First-principles data

low-density amorphous structure of InGaZnO₄ at 5.24 grams per cubic centimetre, O atom (bonded to 1 Ga and 2 Zn; 2.54 Å from the defect) at an O vacancy (charge 0; the missing O was bonded to 2 Ga and 1 Zn; nearest metals Ga at 1.4 Å, Ga at 1.6 Å, Zn at 2.2 Å, Ga at 3.3 Å and In at 3.3 Å) by HSE06 on r2SCAN geometries (remark: such values missed their lab check; a learned potential made the glass) => C_Q(¹⁷O) 4.73 MHz